G0W0@ωB97X-D3(BJ)//ωB97X-D3(BJ) gives gaseous PtI4 (name: platinum tetraiodide) (remark: not checked against measurements) a binding energy of occupied level 1 (counted from the highest, with levels of like energy grouped) of 8.9 eV, a binding energy of occupied level 2 (counted from the highest, with levels of like energy grouped) of 9.0 eV, a binding energy of occupied level 3 (counted from the highest, with levels of like energy grouped) of 9.1 eV, a binding energy of occupied level 4 (counted from the highest, with levels of like energy grouped) of 9.3 eV, a binding energy of occupied level 5 (counted from the highest, with levels of like energy grouped) of 9.3 eV and a binding energy of occupied level 6 (counted from the highest, with levels of like energy grouped) of 9.5 eV.
G0W0@ωB97X-D3(BJ)//ωB97X-D3(BJ) gives gaseous TiMeCl2 (name: dichloro(methyl)titanium) (remark: not checked against measurements) a binding energy of occupied level 1 (counted from the highest, with levels of like energy grouped) of 9.0 eV, a binding energy of occupied level 2 (counted from the highest, with levels of like energy grouped) of 10.6 eV, a binding energy of occupied level 3 (counted from the highest, with levels of like energy grouped) of 10.7 eV, a binding energy of occupied level 4 (counted from the highest, with levels of like energy grouped) of 12.0 eV, a binding energy of occupied level 5 (counted from the highest, with levels of like energy grouped) of 12.2 eV and a binding energy of occupied level 6 (counted from the highest, with levels of like energy grouped) of 12.3 eV.
G0W0@ωB97X-D3(BJ)//ωB97X-D3(BJ) predicts that gaseous Mo(MeCp)(CO)2 (name: dicarbonyl(methylcyclopentadienyl)molybdenum) (remark: not checked against measurements) has a binding energy of occupied level 1 (counted from the highest, with levels of like energy grouped) of 7.0 eV, a binding energy of occupied level 2 (counted from the highest, with levels of like energy grouped) of 7.4 eV, a binding energy of occupied level 3 (counted from the highest, with levels of like energy grouped) of 7.6 eV, a binding energy of occupied level 4 (counted from the highest, with levels of like energy grouped) of 9.4 eV, a binding energy of occupied level 5 (counted from the highest, with levels of like energy grouped) of 9.7 eV and a binding energy of occupied level 6 (counted from the highest, with levels of like energy grouped) of 12.8 eV.
G0W0@ωB97X-D3(BJ)//ωB97X-D3(BJ) gives gaseous ZrF(OH)2 (name: fluorodihydroxozirconium) (remark: not checked against measurements) a binding energy of occupied level 1 (counted from the highest, with levels of like energy grouped) of 6.9 eV, a binding energy of occupied level 2 (counted from the highest, with levels of like energy grouped) of 12.1 eV, a binding energy of occupied level 3 (counted from the highest, with levels of like energy grouped) of 12.5 eV, a binding energy of occupied level 4 (counted from the highest, with levels of like energy grouped) of 14.2 eV, a binding energy of occupied level 5 (counted from the highest, with levels of like energy grouped) of 14.7 eV and a binding energy of occupied level 6 (counted from the highest, with levels of like energy grouped) of 16.7 eV.
G0W0@ωB97X-D3(BJ)//ωB97X-D3(BJ) gives gaseous Ir(Me-amd)(C2H4) (name: (N,N'-dimethylacetamidinato)(ethylene)iridium) (remark: not checked against measurements) a binding energy of occupied level 1 (counted from the highest, with levels of like energy grouped) of 6.5 eV, a binding energy of occupied level 2 (counted from the highest, with levels of like energy grouped) of 6.6 eV, a binding energy of occupied level 3 (counted from the highest, with levels of like energy grouped) of 7.6 eV, a binding energy of occupied level 4 (counted from the highest, with levels of like energy grouped) of 8.1 eV, a binding energy of occupied level 5 (counted from the highest, with levels of like energy grouped) of 8.9 eV and a binding energy of occupied level 6 (counted from the highest, with levels of like energy grouped) of 9.8 eV.
G0W0@ωB97X-D3(BJ)//ωB97X-D3(BJ) gives gaseous RuH2F2 (name: difluorodihydridoruthenium) (remark: not checked against measurements) a binding energy of occupied level 1 (counted from the highest, with levels of like energy grouped) of 10.8 eV, a binding energy of occupied level 2 (counted from the highest, with levels of like energy grouped) of 11.2 eV, a binding energy of occupied level 3 (counted from the highest, with levels of like energy grouped) of 11.8 eV, a binding energy of occupied level 4 (counted from the highest, with levels of like energy grouped) of 13.4 eV, a binding energy of occupied level 5 (counted from the highest, with levels of like energy grouped) of 14.0 eV and a binding energy of occupied level 6 (counted from the highest, with levels of like energy grouped) of 14.1 eV.
G0W0@ωB97X-D3(BJ)//ωB97X-D3(BJ) predicts that gaseous i-C4H10 (name: isobutane) has a binding energy of occupied level 1 (counted from the highest, with levels of like energy grouped) of 11.9 eV, a binding energy of occupied level 2 (counted from the highest, with levels of like energy grouped) of 11.9 eV, a binding energy of occupied level 3 (counted from the highest, with levels of like energy grouped) of 13.2 eV, a binding energy of occupied level 4 (counted from the highest, with levels of like energy grouped) of 13.7 eV, a binding energy of occupied level 5 (counted from the highest, with levels of like energy grouped) of 15.1 eV and a binding energy of occupied level 6 (counted from the highest, with levels of like energy grouped) of 16.0 eV.
G0W0@ωB97X-D3(BJ)//ωB97X-D3(BJ) predicts that gaseous ScCl2(NHtBu) (name: (tert-butylamido)dichloroscandium) (remark: not checked against measurements) has a binding energy of occupied level 1 (counted from the highest, with levels of like energy grouped) of 9.4 eV, a binding energy of occupied level 2 (counted from the highest, with levels of like energy grouped) of 11.3 eV, a binding energy of occupied level 3 (counted from the highest, with levels of like energy grouped) of 11.5 eV, a binding energy of occupied level 4 (counted from the highest, with levels of like energy grouped) of 11.6 eV, a binding energy of occupied level 5 (counted from the highest, with levels of like energy grouped) of 11.7 eV and a binding energy of occupied level 6 (counted from the highest, with levels of like energy grouped) of 12.1 eV.
G0W0@ωB97X-D3(BJ)//ωB97X-D3(BJ) gives gaseous In(EtCp)Me (name: (ethylcyclopentadienyl)(methyl)indium) (remark: not checked against measurements) a binding energy of occupied level 1 (counted from the highest, with levels of like energy grouped) of 6.5 eV, a binding energy of occupied level 2 (counted from the highest, with levels of like energy grouped) of 8.1 eV, a binding energy of occupied level 3 (counted from the highest, with levels of like energy grouped) of 8.3 eV, a binding energy of occupied level 4 (counted from the highest, with levels of like energy grouped) of 8.7 eV, a binding energy of occupied level 5 (counted from the highest, with levels of like energy grouped) of 10.0 eV and a binding energy of occupied level 6 (counted from the highest, with levels of like energy grouped) of 10.8 eV.
G0W0@ωB97X-D3(BJ)//ωB97X-D3(BJ) predicts that gaseous RhBr3 (name: rhodium tribromide) (remark: not checked against measurements; a ground state's spin is unsure) has a binding energy of occupied level 1 (counted from the highest, with levels of like energy grouped) of 9.7 eV, a binding energy of occupied level 2 (counted from the highest, with levels of like energy grouped) of 9.9 eV, a binding energy of occupied level 3 (counted from the highest, with levels of like energy grouped) of 10.4 eV, a binding energy of occupied level 4 (counted from the highest, with levels of like energy grouped) of 11.0 eV, a binding energy of occupied level 5 (counted from the highest, with levels of like energy grouped) of 12.5 eV and a binding energy of occupied level 6 (counted from the highest, with levels of like energy grouped) of 12.9 eV.
G0W0@ωB97X-D3(BJ)//ωB97X-D3(BJ) predicts that gaseous PCl2(NCO) (name: dichloro(isocyanato)phosphine) has a binding energy of occupied level 1 (counted from the highest, with levels of like energy grouped) of 10.3 eV, a binding energy of occupied level 2 (counted from the highest, with levels of like energy grouped) of 11.7 eV, a binding energy of occupied level 3 (counted from the highest, with levels of like energy grouped) of 12.0 eV, a binding energy of occupied level 4 (counted from the highest, with levels of like energy grouped) of 12.5 eV, a binding energy of occupied level 5 (counted from the highest, with levels of like energy grouped) of 12.8 eV and a binding energy of occupied level 6 (counted from the highest, with levels of like energy grouped) of 13.0 eV.
G0W0@ωB97X-D3(BJ)//ωB97X-D3(BJ) gives gaseous TiCl(OEt) (name: chloro(ethoxo)titanium) (remark: not checked against measurements) a binding energy of occupied level 1 (counted from the highest, with levels of like energy grouped) of 7.4 eV, a binding energy of occupied level 2 (counted from the highest, with levels of like energy grouped) of 8.7 eV, a binding energy of occupied level 3 (counted from the highest, with levels of like energy grouped) of 10.9 eV, a binding energy of occupied level 4 (counted from the highest, with levels of like energy grouped) of 10.9 eV, a binding energy of occupied level 5 (counted from the highest, with levels of like energy grouped) of 11.3 eV and a binding energy of occupied level 6 (counted from the highest, with levels of like energy grouped) of 11.3 eV.
G0W0@ωB97X-D3(BJ)//ωB97X-D3(BJ) predicts that gaseous Rh(OH) (name: hydroxorhodium) (remark: not checked against measurements) has a binding energy of occupied level 1 (counted from the highest, with levels of like energy grouped) of 8.2 eV, a binding energy of occupied level 2 (counted from the highest, with levels of like energy grouped) of 8.5 eV, a binding energy of occupied level 3 (counted from the highest, with levels of like energy grouped) of 8.6 eV, a binding energy of occupied level 4 (counted from the highest, with levels of like energy grouped) of 9.1 eV, a binding energy of occupied level 5 (counted from the highest, with levels of like energy grouped) of 9.4 eV and a binding energy of occupied level 6 (counted from the highest, with levels of like energy grouped) of 10.4 eV.
G0W0@ωB97X-D3(BJ)//ωB97X-D3(BJ) predicts that gaseous La(NH2)2 (name: diamidolanthanum) (remark: not checked against measurements) has a binding energy of occupied level 1 (counted from the highest, with levels of like energy grouped) of 5.1 eV, a binding energy of occupied level 2 (counted from the highest, with levels of like energy grouped) of 8.8 eV, a binding energy of occupied level 3 (counted from the highest, with levels of like energy grouped) of 9.1 eV, a binding energy of occupied level 4 (counted from the highest, with levels of like energy grouped) of 11.4 eV, a binding energy of occupied level 5 (counted from the highest, with levels of like energy grouped) of 11.6 eV and a binding energy of occupied level 6 (counted from the highest, with levels of like energy grouped) of 15.2 eV.
G0W0@ωB97X-D3(BJ)//ωB97X-D3(BJ) predicts that gaseous SiCl2(C2H4) (name: dichloro(ethylene)silicon) has a binding energy of occupied level 1 (counted from the highest, with levels of like energy grouped) of 9.7 eV, a binding energy of occupied level 2 (counted from the highest, with levels of like energy grouped) of 11.1 eV, a binding energy of occupied level 3 (counted from the highest, with levels of like energy grouped) of 12.1 eV, a binding energy of occupied level 4 (counted from the highest, with levels of like energy grouped) of 12.4 eV, a binding energy of occupied level 5 (counted from the highest, with levels of like energy grouped) of 13.1 eV and a binding energy of occupied level 6 (counted from the highest, with levels of like energy grouped) of 13.3 eV.
G0W0@ωB97X-D3(BJ)//ωB97X-D3(BJ) gives gaseous SnH2(OH2) (name: aquadihydridotin) a binding energy of occupied level 1 (counted from the highest, with levels of like energy grouped) of 8.2 eV.